Simulation summary

According to rVV10, SnPt2Se6 (P-3m1) (+1% equibiaxial strain in (0001)) has a calculated band gap of 0.00 eV.
According to evGW@r²SCAN, InGaAlSb2As (Cc) has a calculated band gap of 1.29 eV.
At the DFT-HSE06 level, CuGa3As2Te2 (P-4m2) shows a calculated band gap of 0.84 eV.
According to DFT-HSE06, Mg2Hg2Se3Te (P3m1) (-1% equibiaxial strain in (0001)) has a calculated band gap of 0.84 eV.